r²SCAN gives wurtzite beryllium sulfide in P6_3mc a piezoelectric d coefficient for hydrostatic loading of 0.4 pC/N, a lowest principal piezoelectric d coefficient (E ∥ polar axis) of -0.6 pC/N, a maximum shear piezoelectric coefficient of 2.0 pC/N and a largest squared coupling factor of the thickness-shear mode of 0.4 %.
r²SCAN+rVV10 gives Cs3Ge3SbCl12 in R3m a piezoelectric d coefficient for hydrostatic loading of 26.1 pC/N, a maximum shear piezoelectric coefficient of 30.9 pC/N and a largest squared coupling factor of the thickness-shear mode of 10.6 %.
r²SCAN gives ordered Cs0.2Li0.8Cl in Pmc2_1 a piezoelectric d coefficient for hydrostatic loading of 5.5 pC/N, a lowest principal piezoelectric d coefficient (E ∥ polar axis) of -16.9 pC/N, a maximum shear piezoelectric coefficient of 39.7 pC/N and a largest squared coupling factor of the thickness-shear mode of 18.5 %.
r²SCAN predicts that Na6ZrO5 in I4mm has a piezoelectric d coefficient for hydrostatic loading of 4.4 pC/N, a lowest principal piezoelectric d coefficient (E ∥ polar axis) of -1.1 pC/N, a maximum shear piezoelectric coefficient of 5.5 pC/N and a largest squared coupling factor of the thickness-shear mode of 1.6 %.
r²SCAN gives ZrSnO4 in Pnc2 a piezoelectric d coefficient for hydrostatic loading of 2.4 pC/N, a lowest principal piezoelectric d coefficient (E ∥ polar axis) of -2.3 pC/N, a maximum shear piezoelectric coefficient of 25.9 pC/N and a largest squared coupling factor of the thickness-shear mode of 13.4 %.
r²SCAN predicts that Ba3Sr2CaO6 in Pmm2 has a piezoelectric d coefficient for hydrostatic loading of 7.7 pC/N, a lowest principal piezoelectric d coefficient (E ∥ polar axis) of -8.9 pC/N, a maximum shear piezoelectric coefficient of 21.7 pC/N and a largest squared coupling factor of the thickness-shear mode of 6.9 %.
r²SCAN predicts that tetragonal PbTiO3 in P4mm has a piezoelectric d coefficient for hydrostatic loading of 72.2 pC/N, a lowest principal piezoelectric d coefficient (E ∥ polar axis) of -16.6 pC/N, a maximum shear piezoelectric coefficient of 86.3 pC/N and a largest squared coupling factor of the thickness-shear mode of 29.4 %.
r²SCAN predicts that Ba3Ce2O7 in Cmc21 has a piezoelectric d coefficient for hydrostatic loading of 1.2 pC/N, a lowest principal piezoelectric d coefficient (E ∥ polar axis) of -4.8 pC/N, a maximum shear piezoelectric coefficient of 8.0 pC/N and a largest squared coupling factor of the thickness-shear mode of 0.8 %.
r²SCAN predicts that BiGaO3 in Pc has a piezoelectric d coefficient for hydrostatic loading of 5.7 pC/N, a maximum shear piezoelectric coefficient of 21.8 pC/N and a largest squared coupling factor of the thickness-shear mode of 5.5 %.
r²SCAN gives Ba3Ga3NbSi2O14 in P321 a piezoelectric d coefficient for hydrostatic loading of 0.0 pC/N, a maximum shear piezoelectric coefficient of 11.6 pC/N and a largest squared coupling factor of the thickness-shear mode of 5.0 %.
r²SCAN+rVV10 gives KSbP2S6 in P21 a piezoelectric d coefficient for hydrostatic loading of 10.8 pC/N, a lowest principal piezoelectric d coefficient (E ∥ polar axis) of -21.7 pC/N, a maximum shear piezoelectric coefficient of 44.4 pC/N and a largest squared coupling factor of the thickness-shear mode of 6.1 %.
r²SCAN gives potassium nitrate-III a piezoelectric d coefficient for hydrostatic loading of 17.8 pC/N, a lowest principal piezoelectric d coefficient (E ∥ polar axis) of -4.0 pC/N, a maximum shear piezoelectric coefficient of 27.1 pC/N and a largest squared coupling factor of the thickness-shear mode of 11.6 %.
r²SCAN gives CaNbO3(OH) in Pca2_1 a piezoelectric d coefficient for hydrostatic loading of 6.4 pC/N, a lowest principal piezoelectric d coefficient (E ∥ polar axis) of -5.8 pC/N, a maximum shear piezoelectric coefficient of 19.1 pC/N and a largest squared coupling factor of the thickness-shear mode of 7.7 %.
r²SCAN gives ordered Mg0.5Zn0.5O in Pna2_1 a piezoelectric d coefficient for hydrostatic loading of 1.6 pC/N, a lowest principal piezoelectric d coefficient (E ∥ polar axis) of -7.1 pC/N, a maximum shear piezoelectric coefficient of 19.7 pC/N and a largest squared coupling factor of the thickness-shear mode of 21.1 %.
r²SCAN+rVV10 predicts that Na6CdTe4 in P-42m has a piezoelectric d coefficient for hydrostatic loading of 0.0 pC/N, a maximum shear piezoelectric coefficient of 6.3 pC/N and a largest squared coupling factor of the thickness-shear mode of 0.5 %.
r²SCAN gives Na3AsS4 in Pmn21 a piezoelectric d coefficient for hydrostatic loading of 1.6 pC/N, a lowest principal piezoelectric d coefficient (E ∥ polar axis) of -27.0 pC/N, a maximum shear piezoelectric coefficient of 58.9 pC/N and a largest squared coupling factor of the thickness-shear mode of 24.9 %.